Calculated properties

At the r2SCAN level, interstitial Cl at the C49-TiSi2(010)/Si(001) interface (1.69×10¹⁴ per cm²) (remark: another sort of site lies lower; the contact is strongly strained; a lone dopant may differ; an idealized interface; this method failed its lab check) shows a segregation energy from bulk Si of -3.38 eV, an E_seg (bulk C49-TiSi2 → interface) of -6.84 eV and a ΔE_part = E(in C49-TiSi2) − E(in Si) of 3.46 eV.

According to r2SCAN, the Al0.25Ga0.75As/GaAs(001) heterojunction with an interfacial S_As defect (1.56×10¹⁴ per cm²) has an E_seg (relative to bulk GaAs) of -0.09 eV, an E_seg (relative to bulk Al0.25Ga0.75As) of 0.00 eV and a solute energy within Al0.25Ga0.75As referenced to that within GaAs of -0.09 eV.

At the HSE06 level, Ga_Si at the PtSi(001)/Si(001) interface (0.84×10¹⁴ per cm²) (remark: an idealized interface; the same calculation in r2SCAN failed its lab check) shows a segregation energy from bulk Si of -1.47 eV, an E_seg (relative to bulk PtSi) of 0.06 eV, a transfer energy from bulk Si to bulk PtSi of -1.53 eV and a change in the conduction-band Schottky barrier with dopant segregation (doped − undoped) of -0.01 eV.

According to HSE06, B in place of Si at the interface of IrSi(001) on Si(111) (1.3×10¹⁴ per cm²) (remark: another sort of site lies lower; the contact is strongly strained; an idealized interface; the same calculation in r2SCAN failed its lab check) has a segregation energy from bulk Si of -0.60 eV, an E_seg (relative to bulk IrSi) of -1.50 eV and a transfer energy from bulk Si to bulk IrSi of 0.90 eV.